formula & space group & system & functional & remark & lowest eigenvalue of the elastic dipole tensor in charge state -2, with the Fermi level at the VBM (positive for lattice expansion) [eV] & intermediate principal value of the elastic dipole tensor (positive = expansive) for charge state -2, Fermi level at the VBM [eV] & P$_1$ in the -2 charge state for E$_F$ = E$_v$ (elastic dipole principal values ordered P$_1$ ≥ P$_2$ ≥ P$_3$, positive for dilatation of the crystal) [eV] \\
\hline
monoclinic hafnia & P2$_1$/c, no. 14 & Nb$_\text{Hf}$-Al$_\text{Hf}$ pair, minimum-energy configuration at every charge state & HSE06 & the pair may not be bound; the supercell may bias an open shell's anisotropy; not checked against measurements & -14.1 & -3.7 & 2.4 \\